ωB97M-V//r²SCAN+rVV10 run on methyl-terminated amorphous SiO₂ with residual OH (2.8 Si-CH₃ and 1.4 OH per nm²), a model of SiOCH, reaction OH* + AcOH → OAc* + H2O (AcOH = acetic acid), A = 1.45 nm² per cell (remark: r2SCAN+rVV10 missed its lab check on barriers; one patch of a glass that a learned potential made; the slab may have a lower form) finished: transition-state level, with the zero of energy at the separated reactants = 0.10 eV
HSE06-D3(BJ)//r²SCAN+rVV10 run on hydroxylated monoclinic ZrO₂ (1̄11) surface with a bridging OH density of 4.5 nm⁻², reaction O-H* + Ru(tmm)(CO)3 → O-Ru(CO)3(tmm·H)* (Ru(tmm)(CO)3 = tricarbonyl(trimethylenemethane)ruthenium) at a full inhibitor layer of acetic acid (bound by AcOH + OH* → C2H3O2* + H2O; 4.5 per nm²), less one molecule per cell,, A = 1.33 nm² per cell (remark: not checked against measurements) finished: transition-state level, with the zero of energy at the separated reactants = 1.15 eV, activation barrier from the adsorbed state = 2.15 eV, inhibitor-induced shift in transition-state energy (inhibited minus uninhibited surface, each at its best site) = 0.96 eV, reaction energy to the adsorbed products, relative to the separated reactants = 0.26 eV
rev-vdW-DF2//r²SCAN+rVV10 run on amorphous Si3N4 with 4.3 NH2 and 4.3 NH per nm², reaction [C5H7O2]* + Ru(EtCp)(NC4H4) → EtCp* + [C5H7O2]Ru(NC4H4) (Ru(EtCp)(NC4H4) = (ethylcyclopentadienyl)(pyrrolyl)ruthenium) at a full inhibitor layer of acetylacetone (enol) (bound by Hacac + NH2* → C5H7O2* + NH3; 3.4 per nm²), less one molecule per cell,, 1.16 nm² cell (remark: not checked against measurements; from a constrained structure, not a true saddle; its edge-sharing tetrahedra may be unusually reactive; one patch of a glass that a learned potential made; the slab has a lower form) finished: transition-state level, with the zero of energy at the separated reactants = 5.46 eV, activation barrier from the adsorbed state = 6.18 eV
rev-vdW-DF2//r²SCAN+rVV10 run on Ru(0001) (clean surface), reaction [C5H6O2]H* + Ru(EtCp)(NC4H4) → [C5H6O2]Ru(NC4H4)* + EtCpH (Ru(EtCp)(NC4H4) = (ethylcyclopentadienyl)(pyrrolyl)ruthenium) at a full inhibitor layer of acetylacetone (enol) (bound by Hacac → C5H7O2* + ½ H2; 2.5 per nm²), A = 1.57 nm² per cell (remark: not checked against measurements; from a constrained structure, not a true saddle) finished: transition-state level, with the zero of energy at the separated reactants = 3.07 eV, activation barrier from the adsorbed state = 3.90 eV